A Sr-on-La substitution in orthorhombic lanthanum rhodium platinum silicide (La2RhPt3Si4) (space group C222, No. 21) (1 in 6) was studied in hybrid DFT (HSE06), where its substitution energy equals 1.3 eV.
Within DFT (r2SCAN), an As-on-S substitution (site 1 of 3) in trigonal Zn3Cd5S3Se5 (space group P3m1, No. 156) (1 in 9) is found to have a substitution energy of 2.2 eV.
Within r²SCAN+rVV10, Mg substituting for Ti in Ti2InN (space group P63/mmc) (1 in 16) is found to have a substitution energy of 1.5 eV.
Within DFT (r2SCAN), Ga substituting for Si in Sc3Zn4Si2 (space group P31m) (1 in 6) is found to have a substitution energy of 0.0 eV.
P substituting for Se (site 1 of 2) in NbSe2Br2 (space group C2/m) (1 in 20) was studied in SevenNet-0+D3(BJ) (machine-learned potential), where its substitution energy equals 0.5 eV.
A K-on-Na substitution (next to 3 As, 1 Li and 2 Na) in monoclinic cesium sodium lithium arsenide (Cs2Na3LiAs2) (space group Pm, No. 6) (1 in 12) was studied in r²SCAN+rVV10, where its substitution energy equals 0.2 eV.
A Sb-on-Bi substitution (site 3 of 3) in monoclinic bismuth indium telluride (Bi3InTe6) (space group Cm, No. 8) (1 in 9) was studied in HSE06+D3(BJ) (remark: doubtful: it includes the strain energy of another functional's geometry), where its substitution energy equals 0.3 eV.
A Mg-on-Zn substitution (6-fold site) in cubic titanium zinc nitride (Ti3Zn3N) (space group Fd-3m, No. 227) (1 in 12) was studied in DFT (r2SCAN), where its substitution energy equals 1.0 eV.
Within PET-OMat-S (machine-learned potential), a Lu-on-Sn substitution in cubic Ti-Sn compound Ti3Sn (space group Pm-3m, No. 221) (1 in 8) is found to have a substitution energy of 2.2 eV.
Within DFT (r2SCAN), Ru substituting for Cu in chalcopyrite CuBSe2 (space group I-42d) (1 in 8) is found to have a substitution energy of 2.6 eV.
Within MS1, an Y-on-Pu substitution in hexagonal plutonium(III) hydride (space group P6_3/mmc, No. 194) (1 in 6) (remark: not the ground state; doubtful: it includes the strain energy of another functional's geometry) is found to have a substitution energy of -1.2 eV.
Within hybrid DFT (HSE06), an Ag-on-Ga substitution in GaV2C MAX phase (1 in 8) is found to have a substitution energy of 1.4 eV.
A Hf-on-Nb substitution in tetragonal Sr-Nb-Ir compound SrNbIr (space group P4/nmm, No. 129) (1 in 8) was studied in DFT (r2SCAN), where its substitution energy equals -0.7 eV.
Within DFT (LDA), an As-on-Ge substitution (9-fold site) in monoclinic scandium palladium germanide (Sc3Pd2Ge4) (space group C2/m, No. 12) (1 in 12) (remark: doubtful: it includes the strain energy of another functional's geometry) is found to have a substitution energy of -0.3 eV.
Si substituting for Bi (4-fold site) in Ba2Pd4SbBi3 (space group C222) (1 in 9) was studied in hybrid DFT (HSE06), where its substitution energy equals 0.0 eV.
An Al-on-Zn substitution in cubic Ca-Sc-Zn compound CaScZn4 (space group F-43m, No. 216) (1 in 16) was studied in hybrid DFT (HSE06), where its substitution energy equals -0.2 eV.
Within DFT (r2SCAN), a Li-on-Ni substitution in hexagonal Zr-Ni-Au-Al compound ZrNiAuAl (space group P-6m2, No. 187) (1 in 8) is found to have a substitution energy of 0.9 eV.
A Br-on-Se substitution (site 1 of 2) in orthorhombic Cu3PS2Se2 (space group Pmn2_1, No. 31) (1 in 8) was studied in DFT-PBEsol, where its substitution energy equals 0.3 eV.
A Sn-on-In substitution in tetragonal nickel indium antimonide (Ni9InSb2) (space group P4/mmm, No. 123) (1 in 4) was studied in DFT (r2SCAN), where its substitution energy equals -0.2 eV.
A K-on-Eu substitution in cubic Eu-Pt-In compound EuPt4In (space group F-43m, No. 216) (1 in 4) was studied in DFT-PBEsol, where its substitution energy equals 3.1 eV.
A S-on-Sb substitution (site 4 of 4) in rhombohedral Al5Ga3As4Sb4 (space group R3m, No. 160) (1 in 12) was studied in SevenNet-0 (machine-learned potential), where its substitution energy equals -1.1 eV.
Within r²SCAN-L, an Ir-on-Hf substitution in hexagonal dihafnium sulfide (space group P6_3/mmc, No. 194) (1 in 16) (remark: doubtful: it includes the strain energy of another functional's geometry) is found to have a substitution energy of 0.5 eV.
A Te-on-Se substitution (5-fold site) in triclinic In6IrSe2S (space group P1, No. 1) (1 in 6) was studied in DFT (r2SCAN), where its substitution energy equals 0.4 eV.
An Ag-on-Cu substitution in monoclinic copper manganese bromide (CuMnBr6) (space group C2/m, No. 12) (1 in 4) was studied in r²SCAN+rVV10 (remark: doubtful), where its substitution energy equals 0.4 eV.
Within PET-OMat-S (machine-learned potential), an Ag-on-Bi substitution in orthorhombic Ti-Nb-Bi compound Ti6NbBi (space group Amm2, No. 38) (1 in 4) is found to have a substitution energy of 0.6 eV.
Within DFT-PBEsol, an In-on-Ga substitution (next to 2 As and 2 Se) in tetragonal Ga3AgAs2Se2 (space group P-4m2, No. 115) (1 in 12) is found to have a substitution energy of 0.2 eV.
Na substituting for Al (6-fold site) in Pt2Al3 (space group P-3m1) (1 in 18) was studied in DFT (r2SCAN), where its substitution energy equals 2.1 eV.
Within hybrid DFT (HSE06), a N-on-O substitution (4-fold site) in rhombohedral strontium plutonium oxide (SrPuO4) (space group R-3m, No. 166) (1 in 16) (remark: doubtful: the cells may be in different spin or electronic states, so their differences needn't come from the stated change) is found to have a substitution energy of 3.8 eV.
Within hybrid DFT (HSE06), a Zr-on-Hf substitution in tetragonal hafnium titanium nickel germanide (HfTiNi2Ge4) (space group P4mm, No. 99) (1 in 4) is found to have a substitution energy of -0.3 eV.
A Cd-on-Sn substitution in hexagonal Ti-Sn compound Ti5Sn3 (space group P6_3/mcm, No. 193) (1 in 12) was studied in hybrid DFT (HSE06) (remark: doubtful: it includes the strain energy of another functional's geometry), where its substitution energy equals 1.6 eV.
Within r²SCAN+D3(BJ)-ATM, a Se-on-S substitution (4-fold site) in triclinic scandium sulfide (Sc3S4) (space group P-1, No. 2) (1 in 16) is found to have a substitution energy of 0.6 eV.
A W-on-Zr substitution in rhombohedral hafnium zirconium niobium nitride (Hf3Zr3NbN8) (space group R-3m, No. 166) (1 in 6) was studied in SevenNet-0 (machine-learned potential) (remark: doubtful), where its substitution energy equals 3.6 eV.